| crystal | space group | theory | remark | total magnetic moment per atom [Bohr magnetons per atom] |
|---|---|---|---|---|
| NiHoGe₃ | #65 | r2SCAN | 4f moments left out | 0.0 |